First-principles data

formula  symmetry  system  theory  remark  substitution energy [eV]
orthorhombic CaSn2O4  Imma  Ge at the Sn position (6-fold site), sublattice concentration 1/8  PBEsol  -  0.03
tetragonal HgZnSe2  P-4m2  Ag at the Zn position, sublattice concentration 1/8  HSE06  -  2.22
tetragonal MgCd2HgSe4  I-42m  Bi at the Mg position, sublattice concentration 1/4  HSE06  doubtful: it includes the strain energy of another functional's geometry  3.82
monoclinic InAl3P4  Pm  Si at the Al position (site 2 of 3), sublattice concentration 1/12  PBEsol  -  1.70